[r²SCAN+rVV10] glassy Hf0.6Y0.4O1.8 (remark: a learned potential made the glass; this method failed its lab check; its conductivities tend to be low): Allen–Feldman (AF) thermal conductivity at T = 300 K = 0.856 W m⁻¹ K⁻¹, thermal diffusivity a (T = 300 K) = 0.346 mm²/s
[r²SCAN+rVV10] glassy Se0.95Ge0.05 (remark: a learned potential made the glass): specific mass = 4.19 g cm⁻³
[r²SCAN+rVV10] glassy Nb0.53Ti0.47O2.27 (remark: a learned potential made the glass): cv (harmonic, 500 K) = 0.662 J/g·K, cv (harmonic, 600 K) = 0.687 J/g·K
[r²SCAN+rVV10] glassy silicon yttrium aluminum oxynitride (Si0.49Y0.3Al0.21O1.313N0.288) (remark: a learned potential made the glass): average Born dynamical charge of aluminum = 2.73 e, average Born dynamical charge of nitrogen = -2.26 e, average Born dynamical charge of oxygen = -1.96 e, average Born dynamical charge of silicon = 3.17 e, average Born dynamical charge of yttrium = 3.67 e